compound, system, method, remark, result
SiH3SiHSiH3 adsorbed on Si-terminated NbSi2(10-12) precovered with 5.2 I per nm², 1.53 nm² cell, r2SCAN+rVV10//rev-vdW-DF2, "the same calculation in rev-vdW-DF2 missed its lab check on clean surfaces; the surface itself rearranges; the layer rearranges into a higher form than its reference, and a lower one may exist", formation energy (against SiH4(g) and H2(g)) -0.57 eV
PH2 adsorbed on Al-terminated Ni2Al3(10-11), -, RPBE//rev-vdW-DF2, the same calculation in rev-vdW-DF2 missed its lab check, formation energy (against PH3(g) and H2(g)) -1.11 eV
H_i near HfO2/Ga-terminated GaAs(001), "2.5 Å into the GaAs from interface 2, the lower cation-terminated (001) face of GaAs against HfO2, bonded to 1 As at charge +1, bonded to 1 Ga at charge -1, Fermi level at the VBM of GaAs, against H2 molecules", HISS, one site in one model; not checked against measurements, formation energy (charge +1) 0.41 eV; formation energy (charge 0) 1.81 eV; formation energy (charge -1) 2.30 eV
Sn on In's site near the interface of amorphous HfO2 on amorphous In3GaZn2O8, "1.8 Å into the amorphous In3GaZn2O8 from interface 2, at a site bonded to 6 O, Fermi level at the VBM of amorphous In3GaZn2O8, against grey Sn and tetragonal In", HSE06, one site in one model; a hybrid's energy for a metal is a doubtful reference; not checked against measurements, formation energy (charge +1) -2.01 eV
CH2 on the (111) surface of rhodium precovered with 6.0 chlorine atoms per nm², A = 1.01 nm², RPBE//rev-vdW-DF2, the same calculation in rev-vdW-DF2 missed its lab check on clean surfaces, formation energy (against CH4(g) and H2(g)) 1.58 eV; change in adsorption energy from the clean surface (positive if weaker) 0.39 eV
interstitial Si near the interface of SiO2 on Si(001) (model 3), "1.0 Å into the amorphous SiO2 from interface 1, bonded to 3 O at charge +2, bonded to 1 H + 3 Si at charge 0, Fermi level at the VBM of Si, against Si", HISS, one site in one model; includes a wider rearrangement of the stack; the defect moves or rebonds away from this site; not checked against measurements, formation energy (charge 0) 1.11 eV
amorphous In-Ga-O (In:Ga = 1:5) containing one interstitial O2 molecule, "mean over positions adjacent to cavities, electron chemical potential at the CBM, measured from O2 gas", DD-PBE0, "a learned potential made the glass; not checked against measurements, and a related check on crystals missed; without dispersion", formation energy (charge 0) 1.05 eV; formation energy (charge -1) -0.52 eV; formation energy (charge -2) -1.70 eV
Ge vacancy near the Al2O3/Ge(001) interface, "4.7 Å into the Ge from interface 1 (upper Ge(001) face against Al2O3), 4 Ge-bonded site, EF at VBM(Ge), Ge reservoir", HSE06, one site in one model; includes a wider rearrangement of the stack; not converged with the cell's size; not checked against measurements, formation energy (charge -4) 4.26 eV
N_O near the a-SiO2/a-InGaZnO4 interface, "2.5 Å into the amorphous InGaZnO4 from interface 1, at a site bonded to 1 Ga + 1 In + 1 Zn, Fermi level at the VBM of amorphous InGaZnO4, against N2 molecules and O2 molecules", HISS, one site in one model; a nearby site is lower; a lower state of another sort isn't counted; includes a wider rearrangement of the stack; not converged with the cell's size; not checked against measurements, formation energy (charge +3) -1.62 eV
an O vacancy holding one H in amorphous Ga-Zn oxide (Ga:Zn = 5:1), "mean over sites, Fermi level at the conduction band minimum, against ½O2 and ½H2", r²SCAN, a learned potential made the glass; not checked against measurements; at some sites another trap is over 1 eV lower, formation energy (charge -1) 4.64 eV
missing O atom near the interface of an Al2SiO5 film on GaN(0001), "GaN(0001)/a-Al2SiO5, Ga face, interface 1, 2.6 Å into a-Al2SiO5, site coordinated by 2 Si, Fermi energy at the GaN valence-band edge, vs. O2 molecules", HISS, one site in one model; includes a wider rearrangement of the stack; not converged with the cell's size; a lower structure may be missing; not checked against measurements, formation energy (charge +2) 0.36 eV
O interstitial in amorphous In-Ga-Zn-O (In:Ga:Zn = 1:3:2), "at a site where it rests at charge 0 as a peroxide ion, with O bonded to Ga at 1.88 Å, Zn at 2.05 Å, and O bonded to Zn at 2.13 Å, In at 2.21 Å, Fermi level at the conduction band minimum, against ½O2", r²SCAN, "a learned potential made the glass; not checked against measurements, and a related check on crystals missed; a single hole may be bound too weakly; one site in one model", formation energy (charge -1) 0.08 eV